DFT results

Q: What does PBEsol (partly with r2SCAN force constants) + T-matrix and Boltzmann transport give for substitutional Y on the In site in wurtzite indium nitride (P6_3mc, hexagonal) (BTE-RTA at 300 K, neutral defect density of 1e20 cm^-3) (remark: the same calculation in r2SCAN missed its lab check; the host's gap nearly or wholly closes in this functional)?
A: The frequency below which phonons contribute 50% of κ_L is 2.2 THz and the phonon mean free path at 50% cumulative thermal conductivity is 210 nm.

Q: What does HSE06 (partly with r2SCAN force constants) + T-matrix and Boltzmann transport give for Ga on C's site in 3C-SiC (F-43m) (charge +1, 2 unpaired electrons, no free-carrier scattering, 1e20 defects/cm³, 300 K, relaxation-time approximation) (remark: the same calculation in r2SCAN missed its lab check on dopants that give free carriers; the defect's scattering is probably a little low; leaves out scattering by the defect's spin or reorientation; may not be converged in the phonon mesh; rough, as its electronic state depends on the k-points)?
A: The frequency below which phonons contribute 50% of κ_L is 1.9 THz and the phonon mean free path at 50% cumulative thermal conductivity is 3000 nm.

Task: estimate the r2SCAN + T-matrix and Boltzmann transport result for S on N's site in β-Si3N4 (P63/m) (2c (on the threefold axis) N site, charge -1, no free-carrier scattering, 1e20 defects/cm³, 300 K, relaxation-time approximation) (remark: this method missed its lab check on dopants that give free carriers; the defect's scattering is probably a little low; this method makes the pure crystal's conductivity far too high).
Answer: frequency below which phonons contribute 50% of κ_L 3.2 THz and phonon mean free path at 50% cumulative thermal conductivity 470 nm